When N substituting for O in hafnium zirconate (HfZrO4) [Pc, monoclinic] (on the O sublattice with 2 Hf and 2 Zr neighbours, average bond length 2.19 Å, total magnetization 0 μB for q = +7 and 1 μB for q = +6, in a metastable structure at q = +6) is calculated with DFT (r2SCAN) (remark: it has rearranged away from the named sites; one charge is never the lowest (negative U); an unsure charge correction; a lower structure may be missing; this method missed its lab check), the transition level ε(+6/+7) measured from the VBM is 2.94 eV and the transition level ε(+6/+7) measured down from the CBM is 1.52 eV.